Calculated properties

compound	space group	method	density [g/cm³]	energy above competing phases [meV/atom]	cohesive energy [eV/atom]
KLaTiO4	P4/nmm	r2SCAN meta-GGA	4.85	-23	6.24